Calculated properties

polar orthorhombic (Pca21) ZrO2 with Mg on 3.12% of the cation sites and compensating vacancies on 1.56% of the O sites, (001) film at 0% biaxial strain, one quasi-random Zr31MgO63 cell, uniform polarization reversal with the polar and spacer layers swapping roles
functional: HSE06 on r2SCAN+rVV10 geometries
calculated bandgap (at the transition state): 5.42 eV

Hf-substituted wurtzite GaN (cation-site fraction 12.5%) with compensating cation vacancies (cation-site fraction 4.17%), zero stress, one Ga₄₀Hf₆N₄₈ special quasirandom structure (SQS)
functional: HSE06
remark: this method missed its lab check
calculated bandgap (counting any defect levels): 2.77 eV

multilayer MoSe₂ (N = 4, layer sequence AbA CaC AcA CaC), stacking notation starts at the bottom, capitals mark anions
functional: rev-vdW-DF2
remark: not checked against measurements
calculated bandgap: 0.93 eV

Ti-site co-substituted SrTiO₃ perovskite (1 Ga + 1 Ta, 4-f.u. cell), lowest in energy of the arrangements tried, cell shape and volume relaxed, space group P4
functional: DD-PBE0 on r2SCAN+rVV10 geometries
remark: not checked against measurements
calculated bandgap: 3.57 eV

Hf/C co-substituted wurtzite Al₀.₆₇Sc₀.₃₃N (4.17% of cation sites Hf, 4.17% of anion sites C), zero stress, one Al₃₀Sc₁₆Hf₂C₂N₄₆ special quasirandom structure (SQS)
functional: HSE06
remark: this method missed its lab check
calculated bandgap (counting any defect levels): 3.38 eV

Ca-Si co-doped wurtzite AlN with 8.33% Ca and 8.33% Si on the cation sites, (0001) film, +2% biaxial strain, one Al₄₀Ca₄Si₄N₄₈ SQS, lowest-barrier unconstrained switching path found, 48 f.u.
functional: HSE06 on r2SCAN+rVV10 geometries
calculated bandgap (at the transition state): 4.06 eV

scandium-doped wurtzite GaN (33.3% of cation sites), (0001) film, biaxial strain ε = 0%, one quasi-random cation arrangement in a Ga₃₂Sc₁₆N₄₈ cell
functional: HSE06 on r2SCAN+rVV10 geometries
remark: this method missed its lab check
calculated bandgap (counting any defect levels): 3.74 eV

polar orthorhombic (Pca21) Hf0.5Zr0.5O2 with Sc on 6.25% of the cation sites and compensating vacancies on 1.56% of the O sites, (001) film at -1% biaxial strain, one quasi-random Hf15Zr15Sc2O63 cell, uniform polarization reversal through the tetragonal structure
functional: HSE06 on r2SCAN+rVV10 geometries
calculated bandgap (at the transition state): 5.50 eV